First-principles data

The (110) surface plane of Pt3Cu2 (No. 83) (17.2 Å thick layer) was studied in r²SCAN, where its average nearest-neighbor distance ⟨dNN⟩ equals 2.620 angstrom, its film thickness (nucleus to nucleus) equals 16.20 angstrom and its separation of the closest pair of atoms equals 2.508 angstrom.
The (10-10) surface of Ta2RuN3 (P-62m) (4.4 Å film) was studied in r²SCAN, where its average nearest-neighbor distance ⟨dNN⟩ equals 1.967 angstrom, its film thickness (nucleus to nucleus) equals 3.354 angstrom and its separation of the closest pair of atoms equals 1.967 angstrom.
The (100) surface plane of NbZnGa (No. 129) (7.3 Å thick layer) was studied in r²SCAN, where its average nearest-neighbor distance ⟨dNN⟩ equals 2.568 angstrom, its film thickness (nucleus to nucleus) equals 6.208 angstrom and its separation of the closest pair of atoms equals 2.494 angstrom.
Within PBEsol, the (10-10) surface plane of MgIn6Sn2 (No. 164) (9.0 Å thick layer) is found to have an average nearest-neighbor distance ⟨dNN⟩ of 3.099 angstrom, a film thickness (nucleus to nucleus) of 6.788 angstrom and a separation of the closest pair of atoms of 3.030 angstrom.
Within r²SCAN, the (110) surface plane of TiTa4Mo5 (No. 123) (9.0 Å thick layer) is found to have an average nearest-neighbor distance ⟨dNN⟩ of 2.706 angstrom, a film thickness (nucleus to nucleus) of 6.797 angstrom and a separation of the closest pair of atoms of 2.621 angstrom.
Within PBEsol, a (0001) film of Sc4Pd2Ag (thickness ≈ 15 Å, indices referred to the ordered cell, Er substituted for the outermost Sc) is found to have an average nearest-neighbor distance ⟨dNN⟩ of 2.802 angstrom, a thickness between the outermost atoms of 13.61 angstrom and a separation between a replacement atom and the closest atom in the rest of the thin film of 3.032 angstrom.
The (100) surface plane of MnFe2B (No. 82) (8.3 Å thick layer) was studied in r²SCAN, where its average nearest-neighbor distance ⟨dNN⟩ equals 2.117 angstrom, its film thickness (nucleus to nucleus) equals 7.925 angstrom and its separation of the closest pair of atoms equals 2.032 angstrom.
The (11-20) surface plane of Cs2AgAuTe2 (No. 187) (9.5 Å thick layer) was studied in r²SCAN, where its average nearest-neighbor distance ⟨dNN⟩ equals 2.961 angstrom, its film thickness (nucleus to nucleus) equals 7.649 angstrom and its separation of the closest pair of atoms equals 2.596 angstrom.